Simulation summary

At the TASK level, GaBAs2 (P-4m2) shows an average electron effective mass of 0.24 m0.